H4 Mn1 Ti1 (P4/mmm)
functional: DFT-r2SCAN
largest site-resolved magnetic moment: 2.93 μB
μ0M: 0.00 T
magnitude of the spin polarization at the Fermi level: 0.00 %
lowest energy among non-FM spin configurations, referenced to FM: -90 meV per magnetic atom

CoSeO4·5H2O (P-1)
functional: r2SCAN+U
remark: the magnetic order is undecided
largest site-resolved magnetic moment: 2.64 μB
μ0M: 0.18 T
lowest energy among non-FM spin configurations, referenced to FM: 0.0 meV per magnetic atom